Computed values

Task: estimate the r2SCAN+rVV10 result for P63/mmc MoS2(0001) on R-3 MgPdF6(01-12).
Answer: work of separation 0.257 J/m², shortest distance across 2.78 Å and interface dipole -1.72 eV

Task: estimate the r2SCAN+rVV10 result for a molybdenum (100)/cesium hydride (100) stack (remark: this method failed a lab check: work of separation).
Answer: work of separation 1.18 J/m²

Task: estimate the r2SCAN+rVV10 result for a CoPt (001)/zinc monoarsenide (100) stack (remark: this method failed a lab check: work of separation).
Answer: work of separation 2.40 J/m²

Task: estimate the r2SCAN+rVV10 result for a fcc cobalt (111)/gold (111) stack.
Answer: work of separation 3.06 J/m², shortest distance across 2.51 Å and contact potential -0.170 eV

Q: What does r2SCAN+rVV10 give for a Ba$_{5}$Sb$_{4}$ (001)/sodium chloride (100) stack, coincidence cell 2?
A: The work of separation is 0.298 J/m², the shortest distance across is 3.07 Å and the interface dipole is -0.439 eV.

Q: What does r2SCAN+rVV10 give for a Ca$_{3}$BiN (110)/copper indium diselenide (110) stack?
A: The work of separation is 1.12 J/m², the shortest distance across is 2.16 Å and the interface dipole is -3.13 eV.

Task: estimate the r2SCAN+rVV10 result for a titanium cobalt antimonide (110)/titanium dioxide (110) (P4$_{2}$/mnm) stack.
Answer: work of separation 1.14 J/m², shortest distance across 1.97 Å and interface dipole -0.830 eV

Task: estimate the r2SCAN+rVV10 result for a copper(I) bromide (110)/MgMoN$_{2}$ (10$\bar{1}$2) stack.
Answer: work of separation 0.849 J/m², shortest distance across 1.88 Å and interface dipole 0.250 eV

Q: What does r2SCAN+rVV10 give for a stack of two Mg$_{2}$Ga$_{2}$S$_{5}$ monolayers (remark: this method failed a lab check: work of separation)?
A: The work of separation is 0.258 J/m².

Task: estimate the r2SCAN+rVV10 result for an iron palladium (101)/ruthenium (0001) stack.
Answer: work of separation 4.75 J/m², shortest distance across 2.64 Å and contact potential -0.461 eV

Q: What does r2SCAN+rVV10 give for a cesium (110)/copper (110) stack, coincidence cell 2?
A: The work of separation is 0.944 J/m², the shortest distance across is 3.11 Å and the contact potential is -2.37 eV.

Q: What does r2SCAN+rVV10 give for a neodymium gallate (001)/copper indium sulfide (110) stack?
A: The work of separation is 1.33 J/m², the shortest distance across is 2.14 Å and the interface dipole is -0.491 eV.

Task: estimate the r2SCAN+rVV10 result for a Ca$_{3}$Ti$_{2}$O$_{7}$ (100)/SmSI (0001) stack.
Answer: work of separation 0.269 J/m², shortest distance across 3.30 Å and interface dipole -0.00371 eV

Task: estimate the r2SCAN+rVV10 result for a zirconium disulfide (0001)/silver aluminum sulfide (101) stack, coincidence cell 2.
Answer: work of separation 0.277 J/m², shortest distance across 2.62 Å and interface dipole -0.415 eV

Task: estimate the r2SCAN+rVV10 result for P-1 Bi4O7(010) on P-6m2 InSe(0001).
Answer: work of separation 0.219 J/m², shortest distance across 3.45 Å and interface dipole -0.138 eV

Q: What does r2SCAN+rVV10 give for a rock-salt niobium nitride (100)/lutetium pyrosilicate (110) stack (remark: this method failed a lab check: work of separation)?
A: The work of separation is 1.25 J/m².

Q: What does r2SCAN+rVV10 give for a potassium magnesium fluoride (110)/BaMg$_{2}$P$_{2}$ (0001) stack?
A: The work of separation is 0.688 J/m², the shortest distance across is 1.95 Å and the interface dipole is -0.263 eV.

Task: estimate the r2SCAN+rVV10 result for a cubic germanium telluride (111)/GST (0001) stack.
Answer: work of separation 0.487 J/m², shortest distance across 3.14 Å and interface dipole 0.196 eV

Task: estimate the r2SCAN+rVV10 result for Im-3m Mo(100) on R-3m LaCuO2(01-12) (remark: this method failed a lab check: work of separation).
Answer: work of separation 2.21 J/m²

Task: estimate the r2SCAN+rVV10 result for an yttrium indium oxide (10$\bar{1}$0)/lead selenide (100) stack.
Answer: work of separation 1.23 J/m², shortest distance across 2.34 Å and interface dipole -0.811 eV

Q: What does r2SCAN+rVV10 give for an yttrium oxide (110)/strontium titanate (110) stack?
A: The work of separation is 1.33 J/m², the shortest distance across is 2.17 Å and the interface dipole is -0.604 eV.

Q: What does r2SCAN+rVV10 give for a Pt$_{2}$Si$_{3}$ (0001)/copper (111) stack, coincidence cell 2?
A: The work of separation is 2.92 J/m², the shortest distance across is 2.24 Å and the contact potential is -0.975 eV.

Q: What does r2SCAN+rVV10 give for a Sc$_{3}$InN (100)/chrome carbide (001) stack?
A: The work of separation is 3.12 J/m², the shortest distance across is 2.15 Å and the contact potential is -1.45 eV.

Task: estimate the r2SCAN+rVV10 result for an YPd$_{3}$ (111)/V$_{2}$GaC (0001) stack.
Answer: work of separation 4.18 J/m², shortest distance across 2.70 Å and contact potential -0.728 eV